Simulation summary

## the product complex of the gas-phase ligand exchange Si(CH3)4 + AlH3 → SiH(CH3)3 + AlH2(CH3), singlet
PW6B95-D3(BJ)//ωB97X-D3(BJ) results
remark: not checked against measurements
298 K enthalpy referenced to the isolated reactants: -40.4 kJ mol⁻¹

## intermediate of the gas-phase silylation Pt(acac)2 + SiH4 → Pt(SiH3)(acac) + Hacac, singlet, whose only reacting bonds are the old Pt-O and the new Pt-Si; Hacac: acetylacetone (enol), acac: acetylacetonate
ωB97M-V//ωB97X-D3(BJ) results
remark: not checked against measurements
298 K enthalpy referenced to the isolated reactants: -31.0 kJ mol⁻¹

## reactant complex of the gas-phase oxidative addition MoCp2 + SiH4 → MoH(SiH3)Cp2, triplet
PBE0-D3(BJ)//ωB97X-D3(BJ) results
remark: not checked against measurements
298 K enthalpy referenced to the isolated reactants: -10.9 kJ mol⁻¹

## the reactant complex of the gas-phase abstraction Ti(CH3)Cl3 + H → Ti(CH3)Cl2 + HCl, doublet
PBE0-D3(BJ)//ωB97X-D3(BJ) results
remark: not checked against measurements
298 K enthalpy referenced to the isolated reactants: -2.0 kJ mol⁻¹

## oxidative-addition intermediate for RhCl(CO)(g) + SiH$_{4}$(g) → RhH(SiH$_{3}$)Cl(CO)(g), triplet, with both the old and the new bonds, off the path
r²SCAN-D4//ωB97X-D3(BJ) results
remark: not checked against measurements
298 K enthalpy referenced to the isolated reactants: -74.1 kJ mol⁻¹

## intermediate of the gas-phase reaction Zr(N(CH3)2)4 + cyclo[NHSiH2NHSiH2] → Zr(NHSiH2NHSiH2N(CH3)2)(N(CH3)2)3, singlet, with both the old and the new bonds; second reactant: a molecular model of a silazane ring of two Si; surface modeled: silicon nitride
r²SCAN-D4//ωB97X-D3(BJ) results
remark: not checked against measurements; a structure keeps a stray imaginary mode
298 K enthalpy referenced to the isolated reactants: -69.3 kJ mol⁻¹

## reactant complex (RC) of the silylation RhCl(PF₃)₂(g) + SiH₂Cl₂(g) → Rh(SiHCl₂)(PF₃)₂(g) + HCl(g), spin-zero state
ωB97M-V//ωB97X-D3(BJ) results
remark: not checked against measurements
298 K enthalpy referenced to the isolated reactants: -82.9 kJ mol⁻¹

## Ga(C₂H₅)₂Cl···Al(C₂H₅)Cl₂ product complex formed by gas-phase ligand exchange between Ga(C₂H₅)₃ and AlCl₃, spin-zero state
PW6B95-D3(BJ)//ωB97X-D3(BJ) results
remark: not checked against measurements
298 K enthalpy referenced to the isolated reactants: -152.6 kJ mol⁻¹

## intermediate in the gas-phase ligand-exchange reaction TaCl$_{5}$ + AlH(CH$_{3}$)$_{2}$ → TaHCl$_{4}$ + Al(CH$_{3}$)$_{2}$Cl, singlet, with both the old and the new bonds
PBE0-D3(BJ)//ωB97X-D3(BJ) results
remark: not checked against measurements
298 K enthalpy referenced to the isolated reactants: -139.2 kJ mol⁻¹

## the reactant complex of the gas-phase abstraction ZnCl2 + SiCl3 → ZnCl + SiCl4, doublet
ωB97M-V//ωB97X-D3(BJ) results
remark: not checked against measurements
298 K enthalpy referenced to the isolated reactants: -21.9 kJ mol⁻¹

## intermediate in the gas-phase ligand-exchange reaction GaF$_{3}$ + AlH$_{3}$ → GaHF$_{2}$ + AlH$_{2}$F, singlet, with both the old and the new bonds
PW6B95-D3(BJ)//ωB97X-D3(BJ) results
remark: not checked against measurements
298 K enthalpy referenced to the isolated reactants: -198.2 kJ mol⁻¹

## product complex of the gas-phase ligand exchange Mo(CH2CHCH2)Cp(CO)2 + AlH3 → MoHCp(CO)2 + AlH2(CH2CHCH2), singlet
r²SCAN-D4//ωB97X-D3(BJ) results
remark: not checked against measurements
298 K enthalpy referenced to the isolated reactants: -106.9 kJ mol⁻¹

## the reactant complex of the gas-phase ligand exchange SiH3N(CH3)2 + AlH(CH3)2 → SiH4 + Al(N(CH3)2)(CH3)2, singlet
r²SCAN-D4//ωB97X-D3(BJ) results
remark: not checked against measurements
298 K enthalpy referenced to the isolated reactants: -101.1 kJ mol⁻¹

## reactant complex of the gas-phase ligand exchange Si(CH3)3(N(CH3)2) + SiH2Cl2 → SiCl(CH3)2(N(CH3)2) + SiH2ClCH3, singlet
r²SCAN-D4//ωB97X-D3(BJ) results
remark: not checked against measurements
298 K enthalpy referenced to the isolated reactants: -17.5 kJ mol⁻¹

## reactant complex of the gas-phase ligand exchange Cu(iPr-amd) + AlH(CH3)2 → CuH + Al(iPr-amd)(CH3)2, singlet; iPr-amd: N,N'-diisopropylacetamidinate
r²SCAN-D4//ωB97X-D3(BJ) results
remark: not checked against measurements
298 K enthalpy referenced to the isolated reactants: -259.1 kJ mol⁻¹

## pre-abstraction complex for SiH(CH$_{3}$)$_{3}$ + O → Si(CH$_{3}$)$_{3}$ + OH (gas phase), triplet
PW6B95-D3(BJ)//ωB97X-D3(BJ) results
remark: not checked against measurements
298 K enthalpy referenced to the isolated reactants: -9.4 kJ mol⁻¹

## reactant-side complex (gas-phase oxidative addition, Ru(CO)$_{3}$ + CH$_{4}$ → RuH(CH$_{3}$)(CO)$_{3}$), singlet
r²SCAN-D4//ωB97X-D3(BJ) results
remark: not checked against measurements
298 K enthalpy referenced to the isolated reactants: -53.3 kJ mol⁻¹

## reactant complex of the gas-phase reaction Si(CH3)2(N(CH3)2)2 + Si(OH)(NH2)3 → Si(CH3)2(N(CH3)2)(OSi(NH2)3) + HN(CH3)2, singlet; second reactant: a molecular model of a silanol on nitride; surface modeled: silicon nitride
PBE0-D3(BJ)//ωB97X-D3(BJ) results
remark: not checked against measurements
298 K enthalpy referenced to the isolated reactants: -37.0 kJ mol⁻¹

## the product complex of the gas-phase ligand exchange TiI4 + AlCl3 → TiClI3 + AlCl2I, singlet
PBE0-D3(BJ)//ωB97X-D3(BJ) results
remark: not checked against measurements
298 K enthalpy referenced to the isolated reactants: -60.5 kJ mol⁻¹

## reactant complex of the gas-phase reaction HfCp2Cl2 + Si(NH2)4 → Hf(NHSi(NH2)3)CpCl2 + CpH, singlet; second reactant: a molecular model of an amino group; surface modeled: silicon nitride
PW6B95-D3(BJ)//ωB97X-D3(BJ) results
remark: not checked against measurements
298 K enthalpy referenced to the isolated reactants: -35.6 kJ mol⁻¹

## pre-reaction complex of the gas-phase ligand exchange SiH(CH$_{3}$)$_{3}$ + BH$_{3}$ → SiH$_{2}$(CH$_{3}$)$_{2}$ + BH$_{2}$CH$_{3}$, singlet
PBE0-D3(BJ)//ωB97X-D3(BJ) results
remark: not checked against measurements
298 K enthalpy referenced to the isolated reactants: -79.2 kJ mol⁻¹

## reactant-side complex (gas-phase oxidative addition, RhCl(CO) + NH$_{3}$ → RhH(NH$_{2}$)Cl(CO)), triplet
PBE0-D3(BJ)//ωB97X-D3(BJ) results
remark: not checked against measurements
298 K enthalpy referenced to the isolated reactants: -88.4 kJ mol⁻¹

## intermediate of the gas-phase silylation Ru(EtCp)2 + SiH4 → Ru(EtCp)(SiH3) + EtCpH, singlet, whose only reacting bonds are the old Ru-C and the new Ru-Si; EtCpH: 1-ethylcyclopentadiene
PBE0-D3(BJ)//ωB97X-D3(BJ) results
remark: not checked against measurements
298 K enthalpy referenced to the isolated reactants: 98.4 kJ mol⁻¹

## an intermediate of the gas-phase ligand exchange Ga(CH3)3 + TiCl4 → Ga(CH3)2Cl + Ti(CH3)Cl3, singlet, with both the old and the new bonds
PW6B95-D3(BJ)//ωB97X-D3(BJ) results
remark: not checked against measurements
298 K enthalpy referenced to the isolated reactants: -5.4 kJ mol⁻¹

## reactant-side complex (gas-phase ligand exchange, ScBr$_{3}$ + SiH$_{3}$N(CH$_{3}$)$_{2}$ → Sc(N(CH$_{3}$)$_{2}$)Br$_{2}$ + SiH$_{3}$Br), singlet
PBE0-D3(BJ)//ωB97X-D3(BJ) results
remark: not checked against measurements
298 K enthalpy referenced to the isolated reactants: -153.8 kJ mol⁻¹

## intermediate of the gas-phase ligand exchange Ti(N(CH3)2)4 + AlH3 → TiH(N(CH3)2)3 + AlH2(N(CH3)2), singlet, with both the old and the new bonds
PBE0-D3(BJ)//ωB97X-D3(BJ) results
remark: not checked against measurements
298 K enthalpy referenced to the isolated reactants: -142.2 kJ mol⁻¹

## reactant complex of the gas-phase abstraction WH2Cp2 + OH → WHCp2 + H2O, doublet
PW6B95-D3(BJ)//ωB97X-D3(BJ) results
remark: not checked against measurements; strong spin-orbit coupling is left out
298 K enthalpy referenced to the isolated reactants: -121.1 kJ mol⁻¹

## reactant-side complex (gas-phase insertion, RhH(CO)$_{4}$ + SiH$_{2}$ → Rh(SiH$_{3}$)(CO)$_{4}$), singlet
PBE0-D3(BJ)//ωB97X-D3(BJ) results
remark: not checked against measurements
298 K enthalpy referenced to the isolated reactants: -77.9 kJ mol⁻¹

## reactant complex of the gas-phase reaction Zr(N(CH3)2)4 + SiH3NHSiH3 → Zr(N(SiH3)2)(N(CH3)2)3 + HN(CH3)2, singlet; second reactant: a molecular model of an imide bridge; surface modeled: silicon nitride
PBE0-D3(BJ)//ωB97X-D3(BJ) results
remark: not checked against measurements
298 K enthalpy referenced to the isolated reactants: -41.1 kJ mol⁻¹

## the reactant complex of the gas-phase reaction Al(CH3CH(CH3)O)(CH3)2 + Si(O)(OSiH3)3 → Al(CH3CH(CH2)O)(CH3)2 + Si(OH)(OSiH3)3, doublet; second reactant: a molecular model of a non-bridging oxygen, which is an Si-O radical; surface modeled: silica
ωB97M-V//ωB97X-D3(BJ) results
remark: not checked against measurements
298 K enthalpy referenced to the isolated reactants: -278.9 kJ mol⁻¹

## product complex of the gas-phase reaction Mo(N(CH3)2)4 + SiH3OH → Mo(N(CH3)2)3(OSiH3) + HN(CH3)2, singlet; second reactant: a molecular model of a lone silanol, in its smallest model; surface modeled: silica
r²SCAN-D4//ωB97X-D3(BJ) results
remark: not checked against measurements
298 K enthalpy referenced to the isolated reactants: -57.2 kJ mol⁻¹

## reactant complex of the gas-phase reaction HfCpCl3 + SiF(OSiH3)3 → HfCpCl2F + SiCl(OSiH3)3, singlet; second reactant: a molecular model of a fluoride; surface modeled: silica
PBE0-D3(BJ)//ωB97X-D3(BJ) results
remark: not checked against measurements
298 K enthalpy referenced to the isolated reactants: -23.2 kJ mol⁻¹